{"formula": "WC-type vanadium(III) nitride", "sg": "P6̄m2", "case": "+1% uniaxial deformation along [11̄00]", "xc": "RPBE", "mean Fermi velocity [10⁵ m/s]": 2.461}
{"formula": "BiI", "sg": "Pm-3m", "xc": "PBE+D3(BJ)", "mean Fermi velocity [10⁵ m/s]": 8.072, "energy relative to the C2/m structure [meV/atom]": 477.1}
{"formula": "metallic silver", "xc": "RPBE", "mean Fermi velocity [10⁵ m/s]": 14.07, "shear modulus (Hill average) [GPa]": 26.63, "Young's modulus (Hill average) [GPa]": 72.39, "elastic constant C11 [GPa]": 103.9, "elastic constant C12 [GPa]": 76.61, "elastic constant C44 [GPa]": 41.60, "experiment": "shear modulus = 30.3 GPa (293 K, isotropic aggregate), Young's modulus = 81 GPa (fcc, 293 K), C11 = 124 GPa (fcc, 298 K), C12 = 93.4 GPa (A1, single crystal, 298 K, adiabatic), C44 = 46 GPa (single crystal, 300 K)"}
{"formula": "AlAgCo", "sg": "I4mm", "case": "uniaxial strain ∥ [001]: +1.6%, transverse dimensions constant", "xc": "rev-vdW-DF2", "mean Fermi velocity [10⁵ m/s]": 4.486, "energy relative to the unstrained cell [meV/atom]": 1.650, "uniaxial stress, positive in tension [GPa]": 2.296}